Computed values

| Formula | System | Method | Work function [eV] |
|---|---|---|---|
| L21 AlPd2Sc (110) surface | 11.1 Å slab | mBEEF | 4.05 |